First-principles data

CuF6FrGa in #74 by DFT (r2SCAN) -> hole mass (along c) 16 m_e, hole mass (along b) 18 m_e
SrAg2SiS4 in I222 by DFT (r2SCAN) -> bulk over shear modulus 2.62, longitudinal sound speed 4.22 km/s, transverse sound speed 2.13 km/s, mean sound speed 2.38 km/s, Debye temperature 253 K, minimum lattice thermal conductivity 0.60 W/(m K)
CuIn5Te8 in #111 by r2SCAN+rVV10 -> mean Bader basin volume (Cu) 17.4 Å³, mean Bader basin volume (In) 24.7 Å³, mean Bader basin volume (Te) 42.1 Å³
Cu3Ga4Mg2 in #69 by DFT (r2SCAN) -> states at the Fermi level 0.35 per eV per atom
Ag6Zn7 in R-3m by DFT (r2SCAN) -> interband ε2 (0.5 eV) 84, interband ε2 (0.75 eV) 62, interband ε2 (1 eV) 40, interband ε2 (1.25 eV) 38, interband ε2 (1.5 eV) 44, interband ε2 (2 eV) 25
Ge2La6NiS14 in #143 by DFT (r2SCAN) -> mean Bader basin volume (La) 20.7 Å³, mean Bader basin volume (Ni) 11.5 Å³, mean Bader basin volume (Ge) 12.1 Å³, mean Bader basin volume (S) 27.2 Å³
C4La2Ni in #72 by DFT (r2SCAN) -> reflectance (450 nm) 37 %, reflectance (550 nm) 43 %, reflectance (633 nm) 41 %, reflectance (650 nm) 41 %
YNi2Zn2 in I4/mmm by DFT (r2SCAN) -> resistivity times mean free path along worst axis 31.9 ×10⁻¹⁶ Ω m²
Y2GaSiI2 in P3m1 by r2SCAN+rVV10 -> volume 28 Å³/atom
MgS2O6·6H2O in #2 by r2SCAN+rVV10 -> mean Bader basin volume (Mg) 4.5 Å³, mean Bader basin volume (H) 1.9 Å³, mean Bader basin volume (S) 5.6 Å³, mean Bader basin volume (O) 18.6 Å³
Hg2InZr in #123 by DFT (r2SCAN) -> formation energy -0.2 eV/atom
Hg2Rb2SeTe2 in #12 by r2SCAN+rVV10 -> mean Bader charge (Rb) 0.80 e, mean Bader charge (Hg) 0.22 e, mean Bader charge (Te) -0.56 e, mean Bader charge (Se) -0.93 e
BiIn2Sb in #115 by r2SCAN+rVV10 -> shear modulus 19.4 GPa, Young's modulus 50.5 GPa, Poisson ratio 0.30, density 6.42 g/cm³, hydrostatic bulk modulus 41.9 GPa, universal anisotropy index 0.65
AlHfIr2 in #123 by DFT (r2SCAN) -> unscreened plasma energy of free electrons 6.27 eV, least unscreened plasma energy over polarisations 5.77 eV, lowest plasmon 20.30 eV, sunlight absorbed by an opaque piece 46 %, daylight through a 10 nm film 29 %, width of hyperbolic range 0.00 eV
C10H4Fe2O7S in #2 by r2SCAN+rVV10 -> mean Bader basin volume (Fe) 9.1 Å³, mean Bader basin volume (H) 6.4 Å³, mean Bader basin volume (C) 9.5 Å³, mean Bader basin volume (O) 19.4 Å³, mean Bader basin volume (S) 23.6 Å³
Mg3Ag5In in P63/mcm by DFT (r2SCAN) -> volume 18 Å³/atom